Calculated properties

r²SCAN gives tetragonal AgSe3 (space group I4/mmm) a mean Bader atomic volume of silver of 18.7 Å³ and a mean Bader atomic volume of selenium of 22.5 Å³.

r²SCAN gives tetragonal CaNi2SiP (space group I4mm) a mean Bader atomic volume of calcium of 12.1 Å³, a mean Bader atomic volume of nickel of 13.3 Å³, a mean Bader atomic volume of silicon of 15.1 Å³ and a mean Bader atomic volume of phosphorus of 19.0 Å³.

r²SCAN gives tetragonal Rh3AuAl4 (space group P4/mmm) a mean Bader atomic volume of rhodium of 22.0 Å³, a mean Bader atomic volume of gold of 23.4 Å³ and a mean Bader atomic volume of aluminum of 5.5 Å³.

r²SCAN predicts that LaMg6In4 (space group P-6m2) has a mean Bader atomic volume of lanthanum of 29.1 Å³, a mean Bader atomic volume of magnesium of 8.5 Å³ and a mean Bader atomic volume of indium of 47.8 Å³.

r²SCAN predicts that CrTiS3 (space group R-3) has a mean Bader atomic volume of chromium of 9.8 Å³, a mean Bader atomic volume of titanium of 9.4 Å³ and a mean Bader atomic volume of sulfur of 23.1 Å³.

r²SCAN predicts that hexagonal Sc3NiRu2Ga3 (space group P-62m) has a mean Bader atomic volume of scandium of 10.6 Å³, a mean Bader atomic volume of nickel of 16.0 Å³, a mean Bader atomic volume of ruthenium of 23.4 Å³ and a mean Bader atomic volume of gallium of 16.8 Å³.

r²SCAN gives tetragonal CrPd9Sn2 (space group P4/mmm) a mean Bader atomic volume of chromium of 11.0 Å³, a mean Bader atomic volume of palladium of 16.2 Å³ and a mean Bader atomic volume of tin of 15.4 Å³.

r²SCAN predicts that K3Pd2O4 (space group Cmcm) has a mean Bader atomic volume of potassium of 19.9 Å³, a mean Bader atomic volume of palladium of 19.7 Å³ and a mean Bader atomic volume of oxygen of 14.9 Å³.

r²SCAN predicts that monoclinic MgZnAl3 (space group P2_1/m) has a mean Bader atomic volume of magnesium of 6.9 Å³, a mean Bader atomic volume of zinc of 25.8 Å³ and a mean Bader atomic volume of aluminum of 18.2 Å³.

r²SCAN gives Zr2CrB6 (space group P6/mmm) a mean Bader atomic volume of zirconium of 11.4 Å³, a mean Bader atomic volume of chromium of 9.8 Å³ and a mean Bader atomic volume of boron of 9.0 Å³.

r²SCAN gives tetragonal Sr2Pt3Ga4Al (space group P-4m2) a mean Bader atomic volume of strontium of 17.9 Å³, a mean Bader atomic volume of platinum of 27.1 Å³, a mean Bader atomic volume of gallium of 17.4 Å³ and a mean Bader atomic volume of aluminum of 12.5 Å³.

r2SCAN+rVV10 gives orthorhombic Cs5SbS4F2 (space group Amm2) a mean Bader atomic volume of cesium of 38.8 Å³, a mean Bader atomic volume of antimony of 19.5 Å³, a mean Bader atomic volume of sulfur of 39.7 Å³ and a mean Bader atomic volume of fluorine of 18.9 Å³.

r2SCAN+rVV10 gives orthorhombic C5H5BF4KNO (space group Pbcm) a mean Bader atomic volume of fluorine of 16.2 Å³.

r²SCAN gives monoclinic La2CuSn (space group P2_1/m) a mean Bader atomic volume of lanthanum of 27.3 Å³, a mean Bader atomic volume of copper of 24.8 Å³ and a mean Bader atomic volume of tin of 37.3 Å³.

r²SCAN predicts that orthorhombic LaY2Mg3RhIr2 (space group Amm2) has a mean Bader atomic volume of lanthanum of 22.1 Å³, a mean Bader atomic volume of yttrium of 16.2 Å³, a mean Bader atomic volume of magnesium of 7.1 Å³, a mean Bader atomic volume of rhodium of 40.9 Å³ and a mean Bader atomic volume of iridium of 36.7 Å³.

r2SCAN+rVV10 gives monoclinic CoFeSe4 (space group P2/m) a mean Bader atomic volume of cobalt of 10.2 Å³, a mean Bader atomic volume of iron of 10.3 Å³ and a mean Bader atomic volume of selenium of 22.7 Å³.

r²SCAN gives tetragonal AuAlBi (space group P4/nmm) a mean Bader atomic volume of gold of 30.2 Å³, a mean Bader atomic volume of aluminum of 8.0 Å³ and a mean Bader atomic volume of bismuth of 27.8 Å³.

r²SCAN predicts that Fe4NiRh (space group C2/m) has a mean Bader atomic volume of iron of 11.2 Å³, a mean Bader atomic volume of nickel of 12.4 Å³ and a mean Bader atomic volume of rhodium of 16.2 Å³.

r2SCAN+U+rVV10 gives monoclinic RbCuBr2F (space group P2_1/m) a mean Bader atomic volume of rubidium of 26.1 Å³, a mean Bader atomic volume of copper of 12.1 Å³, a mean Bader atomic volume of bromine of 34.1 Å³ and a mean Bader atomic volume of fluorine of 15.6 Å³.

r2SCAN+rVV10 gives Hg3BeTe4 (space group P-43m) a mean Bader atomic volume of mercury of 29.3 Å³, a mean Bader atomic volume of beryllium of 3.3 Å³ and a mean Bader atomic volume of tellurium of 39.6 Å³.

r²SCAN gives orthorhombic Tb3InS6 (space group Pnnm) a mean Bader atomic volume of terbium of 15.9 Å³, a mean Bader atomic volume of indium of 14.7 Å³ and a mean Bader atomic volume of sulfur of 25.4 Å³.

r2SCAN+rVV10 predicts that tetragonal ordered Ag2Se0.5S0.5 (space group I4_1md) has a mean Bader atomic volume of silver of 21.9 Å³, a mean Bader atomic volume of selenium of 25.8 Å³ and a mean Bader atomic volume of sulfur of 24.4 Å³.

r2SCAN+rVV10 predicts that La5ZnSe4 (space group I4/m) has a mean Bader atomic volume of lanthanum of 24.1 Å³, a mean Bader atomic volume of zinc of 33.6 Å³ and a mean Bader atomic volume of selenium of 32.8 Å³.

r²SCAN predicts that Sc2CuSb (space group Amm2) has a mean Bader atomic volume of scandium of 12.8 Å³, a mean Bader atomic volume of copper of 24.6 Å³ and a mean Bader atomic volume of antimony of 33.0 Å³.

r²SCAN gives tetragonal CrNiPt14 (space group P4/mmm) a mean Bader atomic volume of chromium of 9.2 Å³, a mean Bader atomic volume of nickel of 9.9 Å³ and a mean Bader atomic volume of platinum of 15.7 Å³.

r2SCAN+U predicts that monoclinic BaMgCrF7 (space group P2_1/c) has a mean Bader atomic volume of barium of 23.3 Å³, a mean Bader atomic volume of magnesium of 4.5 Å³, a mean Bader atomic volume of chromium of 7.4 Å³ and a mean Bader atomic volume of fluorine of 13.4 Å³.

r2SCAN+rVV10 gives triclinic C9H12LiNO3 (space group P-1) a mean Bader atomic volume of lithium of 3.1 Å³, a mean Bader atomic volume of carbon of 9.3 Å³, a mean Bader atomic volume of oxygen of 15.9 Å³, a mean Bader atomic volume of nitrogen of 11.0 Å³ and a mean Bader atomic volume of hydrogen of 6.3 Å³.

r²SCAN gives monoclinic Sr3TaO6 (space group C2/m) a mean Bader atomic volume of strontium of 17.2 Å³, a mean Bader atomic volume of tantalum of 8.9 Å³ and a mean Bader atomic volume of oxygen of 15.7 Å³.

r²SCAN gives tetragonal ordered YMg0.5Zn1.5Ga2 (space group P-4m2) a mean Bader atomic volume of yttrium of 17.1 Å³, a mean Bader atomic volume of magnesium of 6.2 Å³, a mean Bader atomic volume of zinc of 18.5 Å³ and a mean Bader atomic volume of gallium of 22.7 Å³.

r2SCAN+rVV10 gives triclinic C9H8Cl3NO2 (space group P-1) a mean Bader atomic volume of carbon of 8.7 Å³, a mean Bader atomic volume of hydrogen of 5.3 Å³, a mean Bader atomic volume of oxygen of 16.4 Å³, a mean Bader atomic volume of nitrogen of 12.9 Å³ and a mean Bader atomic volume of chlorine of 29.2 Å³.

r²SCAN predicts that hexagonal LiSmSn (space group P6_3mc) has a mean Bader atomic volume of lithium of 3.7 Å³, a mean Bader atomic volume of samarium of 22.5 Å³ and a mean Bader atomic volume of tin of 46.8 Å³.

r2SCAN+U+rVV10 gives monoclinic CoFeBr6 (space group C2/m) a mean Bader atomic volume of cobalt of 10.4 Å³, a mean Bader atomic volume of iron of 10.1 Å³ and a mean Bader atomic volume of bromine of 33.8 Å³.